Simulation summary

| compound | symmetry | system | theory | remark | result |
|---|---|---|---|---|---|
| Lu4AlNbO10 | Cc | +4.5% biaxial strain in the (001) plane | PBE | doubtful | directional harmonic mean hole mass ⟨1/mh*⟩⁻¹ 8.174 mₑ; E_strain 23.40 meV atom⁻¹ |
| GeSi2O6 | No. 5 | - | PBEsol+D3(BJ) | doubtful | directional harmonic mean hole mass ⟨1/mh*⟩⁻¹ 3.485 mₑ |
| half-Heusler ZrCoSb | - | - | LDA | - | directional harmonic mean hole mass ⟨1/mh*⟩⁻¹ 1.196 mₑ |
| ZrSi4C5 | No. 82 | - | GFN1-xTB (tight binding) | doubtful | directional harmonic mean hole mass ⟨1/mh*⟩⁻¹ 4.514 mₑ |